First-principles data

| Compound | Symmetry | Theory | Remark | Bulk over shear modulus | Longitudinal sound speed [km/s] | Transverse sound speed [km/s] | Mean sound speed [km/s] | Debye temperature [K] | Minimum lattice thermal conductivity [W/(m K)] |
|---|---|---|---|---|---|---|---|---|---|
| Y3Ni8In | R3m, no. 160 | r2SCAN | metallic, and in good metals electrons carry most of the heat | 2.61 | 5.03 | 2.53 | 2.84 | 345 | 0.94 |
| cryolithionite (Na1.5Li1.5AlF6) | - | r2SCAN | - | 1.74 | 5.75 | 3.28 | 3.64 | 489 | 1.4 |
| ordered PtSe0.5S1.5 | C2/m, no. 12 | r2SCAN+rVV10 | - | 1.82 | 3.19 | 1.79 | 2.00 | 217 | 0.50 |
| VPtSi | Pnma | r2SCAN | - | 1.80 | 5.50 | 3.11 | 3.46 | 423 | 1.1 |
| PdPt2Sb2 | R-3m | r2SCAN | metallic, and in good metals electrons carry most of the heat | 4.04 | 3.82 | 1.65 | 1.86 | 205 | 0.54 |
| TlCl2 | I41/a, no. 88 | r2SCAN+rVV10 | - | 4.07 | 2.30 | 0.99 | 1.12 | 106 | 0.24 |
| VNiCuZn | P4mm, no. 99 | r2SCAN | metallic, and in good metals electrons carry most of the heat | 2.34 | 5.51 | 2.87 | 3.21 | 417 | 1.2 |
| YRuPtSi2 | I-4m2 | r2SCAN | metallic, and in good metals electrons carry most of the heat | 1.67 | 5.89 | 3.40 | 3.77 | 441 | 1.1 |
| Mg3FeCr8O16 | P1, no. 1 | r2SCAN+U | - | 2.55 | 7.93 | 4.03 | 4.51 | 615 | 1.9 |
| SrSnTeO6 | P312, no. 149 | r2SCAN | - | 2.07 | 5.48 | 2.97 | 3.32 | 404 | 1.1 |
| ordered CoGa0.8Al0.2 | P4/mmm, no. 123 | r2SCAN | metallic, and in good metals electrons carry most of the heat | 1.89 | 6.04 | 3.36 | 3.74 | 493 | 1.4 |
| NaGe2VO6 | C2/c | r2SCAN+U | - | 1.84 | 6.12 | 3.44 | 3.83 | 503 | 1.4 |
| Y3Te2Se | C2/m, no. 12 | r2SCAN+rVV10 | metallic, and in good metals electrons carry most of the heat | 2.27 | 4.29 | 2.26 | 2.53 | 250 | 0.54 |
| K4CdP2 | R-3m | r2SCAN+rVV10 | - | 2.11 | 3.70 | 1.99 | 2.23 | 202 | 0.40 |
| CaSb3 | P-1, no. 2 | r2SCAN+rVV10 | metallic, and in good metals electrons carry most of the heat | 1.58 | 3.48 | 2.04 | 2.26 | 217 | 0.44 |
| Fe2O(BO3) | P21/c | r2SCAN+U | - | 2.70 | 7.23 | 3.60 | 4.04 | 558 | 1.7 |
| Hf4GaAlC2 | P-6m2 | r2SCAN | metallic, and in good metals electrons carry most of the heat | 1.31 | 5.30 | 3.26 | 3.60 | 422 | 1.0 |
| CrMnNi6 | P4/mmm, no. 123 | r2SCAN | metallic, and in good metals electrons carry most of the heat | 1.86 | 6.23 | 3.48 | 3.88 | 518 | 1.5 |
| GeB4O7 | Pmn21 | r2SCAN | - | 1.09 | 8.99 | 5.77 | 6.34 | 933 | 2.8 |
| BaCoV2O8 | P-3, no. 147 | r2SCAN+U | - | 1.21 | 4.71 | 2.95 | 3.25 | 406 | 1.0 |
| AlNSBr3 | P21/c, no. 14 | r2SCAN+rVV10 | - | 1.75 | 2.73 | 1.55 | 1.73 | 172 | 0.36 |
| CrNb3(PO4)6 | R3, no. 146 | r2SCAN+U | - | 1.53 | 6.32 | 3.73 | 4.14 | 511 | 1.3 |
| Mn2FeZnC | P4/mmm | r2SCAN | metallic, and in good metals electrons carry most of the heat | 1.77 | 5.89 | 3.34 | 3.71 | 484 | 1.3 |
| Ca2RhBi2 | C2/m, no. 12 | r2SCAN+rVV10 | metallic, and in good metals electrons carry most of the heat | 2.29 | 3.30 | 1.73 | 1.94 | 193 | 0.42 |
| LiTaOsSn | F-43m, no. 216 | r2SCAN | - | 2.12 | 4.84 | 2.60 | 2.90 | 345 | 0.89 |
| Ca2Fe(PO4)2·4H2O | P-1, no. 2 | r2SCAN+U | - | 2.14 | 6.37 | 3.42 | 3.82 | 540 | 1.7 |
| SrB2Se4 | R-3, no. 148 | r2SCAN+rVV10 | - | 2.90 | 3.21 | 1.56 | 1.75 | 178 | 0.41 |
| C2HAgN4O2 | P21/c, no. 14 | r2SCAN+rVV10 | - | 3.10 | 3.47 | 1.65 | 1.86 | 249 | 0.77 |
| EuPdIn | Pnma, no. 62 | r2SCAN | metallic, and in good metals electrons carry most of the heat | 2.84 | 3.35 | 1.64 | 1.84 | 191 | 0.45 |
| Ba2PdAg | P21/m, no. 11 | r2SCAN | metallic, and in good metals electrons carry most of the heat | 2.10 | 2.70 | 1.46 | 1.63 | 150 | 0.30 |
| Y6P5 | C2/m, no. 12 | r2SCAN | metallic, and in good metals electrons carry most of the heat | 1.42 | 5.98 | 3.61 | 3.99 | 409 | 0.87 |
| Sc2GaSi | Amm2, no. 38 | r2SCAN | metallic, and in good metals electrons carry most of the heat | 1.41 | 6.71 | 4.05 | 4.48 | 499 | 1.2 |